crystal  symmetry  system  method  remark  result
Na2SeO4 (disodium selenate)  Fddd, #70  -  mBJ  doubtful  directionally averaged hole effective mass (harmonic mean) 7.180 m0
Sn2SiGeO8  C2  -  PW91  doubtful  directionally averaged hole effective mass (harmonic mean) 4.410 m0
trigonal antimony(III) iodide  -  -  PBE+D3(BJ)  -  directionally averaged hole effective mass (harmonic mean) 1.170 m0
ordered Sn0.5Si0.5O2  C222_1, #20  -  PW91  -  directionally averaged hole effective mass (harmonic mean) 3.494 m0
BiSi2NbO8  I-4m2  -  PBE  -  directionally averaged hole effective mass (harmonic mean) 0.591 m0
alpha-quartz-type GaAsO4  P3121  -  r2SCAN  doubtful  directionally averaged hole effective mass (harmonic mean) 3.586 m0
Hf2GeN2O3  Cmc2_1, #36  -  PBE  doubtful  directionally averaged hole effective mass (harmonic mean) 2.315 m0
ordered ZrS1.5Se0.5  -  2D slab  PBEsol  -  directionally averaged hole effective mass (harmonic mean) 0.207 m0
alpha-aluminum orthoarsenate  -  -  PBE  doubtful  directionally averaged hole effective mass (harmonic mean) 3.899 m0
Y4NiPt3Sb4  P-43m  -  PBE  doubtful: the gap is so narrow that the bands may be inverted  directionally averaged hole effective mass (harmonic mean) 0.120 m0
In3Al2As4Sb  P1, #1  -  r2SCAN+D3(BJ)  -  directionally averaged hole effective mass (harmonic mean) 0.133 m0
ordered GeS0.5Se0.5  P2_1/m, #11  -  GLLB-SC  doubtful  directionally averaged hole effective mass (harmonic mean) 0.535 m0
AlGaS3  R3c, #161  -  LDA  -  directionally averaged hole effective mass (harmonic mean) 0.586 m0; shear modulus (VRH average) 47.82 GPa; Young's modulus E in the Hill approximation 124.8 GPa; elastic stiffness c11 182.4 GPa; elastic stiffness c12 83.03 GPa; elastic stiffness c13 63.32 GPa
Hf2ZrSnO8  I-42m, #121  -  mBJ  -  directionally averaged hole effective mass (harmonic mean) 1.892 m0
Mg2TiGeO6  R3, #146  -  r2SCAN  -  directionally averaged hole effective mass (harmonic mean) 1.622 m0
In2AlP2As  Cm, #8  -  PBE  -  directionally averaged hole effective mass (harmonic mean) 0.152 m0